First-principles data

AM05 gives thortveitite-type manganese pyrophosphate (under biaxial strain of +1% in the (100) plane) a net magnetization of 0.91 μB/atom. GGA-PBE gives Ag₂CoSn (Pmm2, No. 25) a net magnetization of 0.37 μB/atom.